First-principles data

tungsten bronze K2LaNb5O15, -3.6% biaxial strain in the (001) plane by PBEsol -> electron effective mass 0.69 mₑ
Ba2MgF6 [I4/mmm] by PBEsol -> electron effective mass 0.65 mₑ